Simulation summary

HSE06-D3(BJ)//r2SCAN+rVV10 gives the reaction O-H* + MoCl5 → O-MoCl4* + HCl on α-cristobalite SiO₂(101) surface with a single-silanol density of 4.9 nm⁻² (slab cell with a surface area of 1.63 nm²) (remark: r2SCAN+rVV10 missed its lab check on barriers; a higher saddle may lie on the way) a TS energy relative to separated reactants of -1.08 eV. optB88-vdW//r2SCAN+rVV10 gives the reaction N-H* + SiCl4 → N-SiCl3* + HCl on amorphous Si₃N₄ film surface with NH₂ and NH site densities of 4.3 and 4.3 nm⁻², respectively (slab cell with a surface area of 1.16 nm²) (remark: r2SCAN+rVV10 missed its lab check on barriers; its edge-sharing tetrahedra may be unusually reactive; one patch of a glass that a learned potential made; the slab has a lower form) a TS energy relative to separated reactants of -0.51 eV. r2SCAN+rVV10 predicts that the reaction SiH3(NSi2H6) → SiH2(NSi2H6)* + H* at a full inhibitor layer of aniline (bound by aniline → C6H6N* + ½ H2; 2.0 per nm²), less one molecule per cell, on bare W(110) (1.48 nm² cell) (remark: not checked against measurements) has a TS energy relative to separated reactants of -6.26 eV, a transition-state energy relative to the adsorbed state of 0.02 eV, a ΔE‡ shift of the TS level by the inhibitor (inhibited − uninhibited, best site on each) of 0.66 eV and a reaction energy from the separated reactants to the adsorbed products of -6.62 eV. optB88-vdW//r2SCAN+rVV10 gives the reaction Hf(NEtMe)4 → Hf(NEtMe)3* + NEtMe* (Hf(NEtMe)4 = tetrakis(ethylmethylamido)hafnium) at a full inhibitor layer of bis(dimethylamino)dimethylsilane (bound by SiMe2(NMe2)2 → SiC6H17N2* + ½ H2; 1.9 per nm²), less one molecule per cell, on clean Ru(0001) surface (slab cell with a surface area of 1.57 nm²) (remark: not checked against measurements; an unconfirmed saddle) a TS energy relative to separated reactants of 0.06 eV, a transition-state energy relative to the adsorbed state of 1.64 eV and a ΔE‡ shift of the TS level by the inhibitor (inhibited − uninhibited, best site on each) of 2.38 eV.